Ba2Sr7CaMg2 (I4mm) / MACE-MPA-0 (machine-learned potential) / transverse speed of sound in a polycrystal: 1.735 km/s / elastic Debye temperature: 156.7 K
Cd3BiClI2 (Pm) / HSE12s / transverse speed of sound in a polycrystal: 1.107 km/s / elastic Debye temperature: 107.4 K
CuPbF6 (R-3) / GGA-PBEsol / transverse speed of sound in a polycrystal: 1.594 km/s / elastic Debye temperature: 212.8 K
CuPtF6 (R-3) / GGA-PBEsol / transverse speed of sound in a polycrystal: 1.542 km/s / elastic Debye temperature: 223.1 K
InAlSe2 (Cc) / GGA-PBEsol / transverse speed of sound in a polycrystal: 1.743 km/s / elastic Debye temperature: 195.3 K
Rb2Pb2S3 (C2/m) / GGA-PBEsol / transverse speed of sound in a polycrystal: 1.199 km/s / elastic Debye temperature: 123.6 K
Y2TeSeF2 (C2/m) / PET-MAD-S 1.6 (machine-learned potential) / transverse speed of sound in a polycrystal: 2.420 km/s / elastic Debye temperature: 284.2 K
AlRhF6 (R-3) / GGA-PBEsol / transverse speed of sound in a polycrystal: 3.236 km/s / elastic Debye temperature: 472.9 K
Ba2CrO4 (I4/mmm) / r²SCAN / transverse speed of sound in a polycrystal: 2.539 km/s / elastic Debye temperature: 345.2 K
MgNiO2 (Pmmm) / GGA-PBEsol / transverse speed of sound in a polycrystal: 4.520 km/s / elastic Debye temperature: 719.7 K
MgHgZnSSe2 (Cc) / GGA-PBEsol / transverse speed of sound in a polycrystal: 1.863 km/s / elastic Debye temperature: 215.1 K
MgZn5TeSSe4 (Cm) / MACE-MPA-0+D3(BJ) (machine-learned potential) / transverse speed of sound in a polycrystal: 2.116 km/s / elastic Debye temperature: 246.0 K
TaAg2 (Cmcm) / GGA-PBEsol / transverse speed of sound in a polycrystal: 1.943 km/s / elastic Debye temperature: 254.3 K
BaRhCoSb2 (I-4m2) / HSE / transverse speed of sound in a polycrystal: 2.144 km/s / elastic Debye temperature: 245.6 K
Zr4AsP (Imma) / MACE-MPA-0 (machine-learned potential) / transverse speed of sound in a polycrystal: 3.102 km/s / elastic Debye temperature: 389.9 K
Mg3Zn3S2Te4 (P1) / PET-OMat-S+D3(BJ) (machine-learned potential) / transverse speed of sound in a polycrystal: 2.047 km/s / elastic Debye temperature: 228.0 K
BaAg2HfSe3S (P1) / PET-OMat-S+D3(BJ) (machine-learned potential) / transverse speed of sound in a polycrystal: 1.401 km/s / elastic Debye temperature: 156.8 K
La2AgAuIn2Ga4 (C2) / SevenNet-0 (machine-learned potential) / transverse speed of sound in a polycrystal: 1.290 km/s / elastic Debye temperature: 153.6 K
YIn2AlN4 (Pmm2) / GGA-PBEsol / transverse speed of sound in a polycrystal: 2.890 km/s / elastic Debye temperature: 396.1 K
Nb2WMo (Pmmm) / vdW-DF2 / transverse speed of sound in a polycrystal: 2.509 km/s / elastic Debye temperature: 320.9 K
BaSr2Si6 (R-3) / PET-OMAD-S (machine-learned potential) / transverse speed of sound in a polycrystal: 2.917 km/s / elastic Debye temperature: 337.4 K
Hf5ZrGa3N3 (Cm) / PET-OMAD-S (machine-learned potential) / transverse speed of sound in a polycrystal: 2.701 km/s / elastic Debye temperature: 360.3 K
InGaB2P4 (Amm2) / GGA-PBEsol / transverse speed of sound in a polycrystal: 3.977 km/s / elastic Debye temperature: 515.6 K
SrMg2Se3 (Immm) / GGA-PBEsol / transverse speed of sound in a polycrystal: 2.570 km/s / elastic Debye temperature: 297.3 K
Mg2La4TlGaN2 (I4/mmm) / GGA-PBEsol / transverse speed of sound in a polycrystal: 2.610 km/s / elastic Debye temperature: 304.8 K
Mg2Cd2STe3 (Cm) / HSEsol / transverse speed of sound in a polycrystal: 1.798 km/s / elastic Debye temperature: 192.3 K
Sn2PbSi5 (Cm) / MACE-MPA-0 (machine-learned potential) / transverse speed of sound in a polycrystal: 2.210 km/s / elastic Debye temperature: 249.1 K
NaZnP (P63/mmc) / GGA-PBEsol / transverse speed of sound in a polycrystal: 3.004 km/s / elastic Debye temperature: 366.6 K
Ca4RuIrRh2N4 (Fmmm) / PET-MAD-S 1.6 (machine-learned potential) / transverse speed of sound in a polycrystal: 2.947 km/s / elastic Debye temperature: 390.6 K
Ti6Mn3TlIn2 (Cmmm) / MACE-MPA-0 (machine-learned potential) (remark: doubtful: it relaxed to a cell whose proportions differ from the given one's by over 8%) / transverse speed of sound in a polycrystal: 1.977 km/s / elastic Debye temperature: 261.3 K
B4PAs2Sb (R3m) / GFN1-xTB (tight binding) / transverse speed of sound in a polycrystal: 4.654 km/s / elastic Debye temperature: 640.2 K
Zr3SnO8 (Immm) / GGA-PBEsol / transverse speed of sound in a polycrystal: 4.032 km/s / elastic Debye temperature: 575.9 K